At the harmonic transition-state theory on r²SCAN+rVV10//rev-vdW-DF2 level, the surface reaction H$_{2}$O$_{2}$(ads) → OOH(ads) + H(ads) on Mo(110) precovered with 2.3 ethylcyclopentadienyl groups per nm² (surface cell area 1.75 nm²) (remark: the same calculation in rev-vdW-DF2 missed its lab check on clean surfaces' barriers; any barrier to entering the layer is left out; only an estimate, as no saddle converged; may be too fast, as any rise to the separated fragments isn't counted) shows a log10(reaction probability per collision from the gas) at 300 °C, site blocking by the layer ignored of 0.0.